Computed values

| compound | symmetry | theory | ΔH_mix relative to ZrIrAs (F-43m) and HfIrAs (F-43m) [meV/atom] |
|---|---|---|---|
| tetragonal HfZrIr2As2 | No. 115 | HSE06 | -1.125 |